{"compound": "splitting of chemisorbed CH3CHCH2 into adsorbed CH3CCH2 and a hydrogen adatom on Al-terminated Ni2Al3(10-11)", "method": "r²SCAN+rVV10//rev-vdW-DF2", "remark": "the same calculation in rev-vdW-DF2 missed its lab check", "barrier height from the adsorbed reactant to the transition state [eV]": 1.28, "E_TS relative to the gas-phase reactant [eV]": -0.38}
{"compound": "CH2C(OH)CHCO* → CH2C(O)CHCO* + H* on Pt(111)", "method": "rev-vdW-DF2", "oxygen-hydrogen distance in the activated complex (bond being broken) [Å]": 1.40, "rigid-slab imaginary frequency at the first-order saddle point, given as a positive number [cm⁻¹]": 759, "net QTAIM charge on the adsorbate in the transition state [e]": 0.03, "ΔZPE‡ (forward) [eV]": -0.16}
{"compound": "WOCl4(g) + 5 SiH4(g) = WSi2(s) + 2 SiCl2(g) + SiO(g) + 10 H2(g)", "method": "CCSD(T) with measured sublimation enthalpies and rev-vdW-DF2's formation energy of the solid", "change in enthalpy on reaction, ΔH, at 298 K [eV]": 0.24}
{"compound": "initially bare Si(111)-(2×2) adatom–rest-atom surface after adsorption of 0.7 HCl per nm²", "system": "1.53 nm² cell", "method": "r²SCAN+rVV10", "remark": "a rebuilt layer, which a real surface needn't reach; from a provisional projection", "mean Cl-Si ICOHP for added chlorine bonded to 1 Si [eV]": -6.71, "ICOBI bond index of the Cl–Si bonds, averaged over added Cl with Si coordination number 1": 0.86}
{"compound": "wurtzite Zn0.67Mg0.33O with Ca on 8.33% of the cation sites", "system": "stress-free, one quasi-random Zn28Mg16Ca4O48 cell, lowest unconstrained path found for polarization reversal in 48 formula units", "method": "HSE06 on r²SCAN+rVV10 geometries", "remark": "not checked against measurements; its saddle is one of uniform reversal", "polarisation switching barrier [meV per formula unit]": 56.6}
{"compound": "Mo3Si", "space_group": "Pm-3n", "system": "Pd solute, rich limits set by the pure elements or spontaneous vacancies, ignoring other compounds", "method": "PBEsol on r²SCAN geometries", "remark": "the same calculation in r2SCAN missed its lab check; this route is in doubt", "equilibrium activation energy for diffusion by the Mo vacancy mechanism, relative to its most stable site (Mo-rich limit) [eV]": 5.62, "activation energy for Mo-vacancy-mediated diffusion at equilibrium under Si-rich conditions, referenced to the most stable site [eV]": 3.78}
{"compound": "InP", "system": "S_P-V_P, in the lowest form on its migration path", "method": "HSE06 hybrid DFT", "remark": "the pair may not be bound; the same calculation in r2SCAN missed its lab check", "P_min (q = +2, E_F at VBM), lowest principal value of the elastic dipole tensor P_ij (P > 0 for expansion) [eV]": -6.3, "intermediate principal value of the elastic dipole tensor (positive = expansive) for charge state +2, Fermi level at the VBM [eV]": 0.4, "largest elastic dipole eigenvalue at charge +2, Fermi energy at the valence-band maximum (positive if the lattice expands) [eV]": 2.6}
{"compound": "HfOsGe", "space_group": "P-62m", "method": "HSE06 hybrid DFT", "remark": "not checked against measurements; the lattice has imaginary phonons at 295 K in one or more functionals", "(ρ₀λ)_a, constant mean free path [×10⁻¹⁶ Ω m²]": 44.2, "ρλ along the c axis at constant λ [×10⁻¹⁶ Ω m²]": 7.36, "ρλ averaged over directions at constant λ [×10⁻¹⁶ Ω m²]": 16.6}
{"compound": "a Si dangling bond (backed by three N) with P in place of the Si near the interface of Si3N4 on the polar faces of Al0.25Ga0.75N", "system": "5.1 Å into the amorphous Si3N4 from interface 2, the N face, (000-1), of Al0.25Ga0.75N against Si3N4", "method": "HSE06 hybrid DFT", "remark": "one site in one model; this method missed its lab check", "E_t − E_v (0/-1), Al0.25Ga0.75N [eV]": 3.45}
{"compound": "Si2N2O glass", "system": "reaction Si-O + CH3OH → Si-OCH3 + H-O of one molecule with one Si-O bond, at one 1.61 Å bond picked as typical, with the attacked Si bonded to 3 O and 1 N, and the leaving O to 2 Si at an angle of 114° to the bond", "method": "rev-vdW-DF2 on r²SCAN+rVV10 geometries", "remark": "the same calculation in r2SCAN+rVV10 missed its lab check on reaction energies; a learned potential made the glass; the attacked bond doesn't fully break", "net reaction energy E_rxn (reference: molecule in vacuum and empty glass matrix, negative values favorable) [eV]": 2.34}
{"compound": "cubic Y2O3", "space_group": "Ia-3", "system": "Ge on Y's site next to N on O's site, charge +3, spin 1/2, on the Y site with 6 O at a mean 2.28 Å, about C1 symmetry, nucleus: N with 1 O at 1.35 Å, 1 Ge at 1.90 Å and 1 Y at 3.13 Å, part of the defect and with the most spin", "method": "r²SCAN on HSE06 geometries", "remark": "in a test radical the isotropic part was over 25% off the all-electron value", "¹⁴N Fermi contact hyperfine constant [MHz]": 52.7, "axial part b of the ¹⁴N hyperfine interaction (A∥ = a_iso + 2b) [MHz]": 37.3}
{"compound": "hydroxylated α-Al2O3(0001) with 15.3 bridging OH per nm²", "system": "one impact of a neutral 25 eV Ar atom, incident along the normal, on a line that passes 1.44 Å from H 0.8 Å above the top and 0.95 Å from O at the top, slab at 0 K, depths below the host's highest atom, negative above it", "method": "r²SCAN molecular dynamics", "remark": "the total energy wasn't well conserved; one trajectory, not a mean", "potential energy change ΔV at 265.1 fs along the trajectory [eV]": 6.83}
{"compound": "O/Au(111) with 1.1 O atoms nm⁻² adsorbed on the originally clean surface", "system": "0.87 nm² cell", "method": "r²SCAN+rVV10", "number of back bonds broken in the simulation cell": 0}
{"compound": "ZnO (wurtzite), Li content 16.7% and Ga content 16.7% of cation sites", "system": "stress-free, one quasi-random Zn32Li8Ga8O48 cell, uniform polarization reversal through the layered hexagonal structure", "method": "r²SCAN+rVV10", "transition-state volume per cation [Å^3]": 21.85, "c/a (TS)": 1.290, "calculated band gap E_g (at the transition state) [eV]": 1.01}
{"compound": "WS2", "system": "lattice W atom given an initial recoil energy, 2H polytype, bonded to 6 S, 150-atom cell at 0 K, at r2SCAN+rVV10's lattice, kicked about 3° off [10-10], 65° from pointing at a bonded neighbour, on a line that passes 1.4 Å from the W atom 2.8 Å ahead", "method": "r²SCAN molecular dynamics", "max. KE of any other atom (E_PKA = 32.6 eV) [eV]": 8.0, "max. KE of any other atom (E_PKA = 35.7 eV) [eV]": 8.9, "max. KE of any other atom (E_PKA = 42.8 eV) [eV]": 10.5, "max. KE of any other atom (E_PKA = 51.4 eV) [eV]": 11.5, "max. KE of any other atom (E_PKA = 61.6 eV) [eV]": 12.4, "max. KE of any other atom (E_PKA = 74 eV) [eV]": 14.0}
{"compound": "amorphous In-Ga-Zn oxide (In:Ga:Zn = 4:1:1)", "system": "O atom (bonded to 1 In and 2 Ga; 2.47 Å from the defect) at an O vacancy with one H 4.2 Å away (charge -1; as H on metal; the missing O was bonded to 1 In and 2 Ga; the metals nearest to the vacant site are Zn at 1.7 Å, In at 1.8 Å, In at 2.3 Å, In at 2.4 Å and Ga at 3.5 Å)", "method": "LAK on r²SCAN geometries", "remark": "such values missed their lab check; a learned potential made the glass; metals trap two of the electrons, and in HSE06 such forms are almost never as stable as charge +1", "¹⁷O C_Q [MHz]": 4.33}